DFT results

0.5 ML O(3-fold hollow)/W(110)-(2×1), surface W atom (bonded to O and 10 W, and to O of the adsorbate; 1.0 Å below the adsorbate-free surface's top heavy atom; one of 2 alike) beside the adsorbed product of the step MoO2Cl2 → MoO2Cl* + Cl*, coverage 0.88 per nm² by PBEsol ΔSCF on r2SCAN+rVV10 geometries (remark: its lab check passed, but had no case like this; the product may have lower forms) -> W 4f7/2 binding energy (referenced to the Fermi level, calibrated to one measured line) 31.76 eV, binding energy offset of the tungsten 4f7/2 photoemission peak from the substrate's own peak 0.37 eV